Q: What does PBEsol on HSE06 geometries give for N on O's site next to Ta on Zr's site in monoclinic ZrO2 in P21/c (charge -1, spin 1/2, on the O site with 4 Zr at a mean 2.21 Å, about C1 symmetry, nucleus: Zr with 6 O at 2.07 to 2.32 Å and 1 N at 2.19 Å, 3.26 Å from the atom with the most spin) (remark: not checked against measurements)?
A: The ⁹¹Zr quadrupole coupling constant C_Q is 25.7 MHz.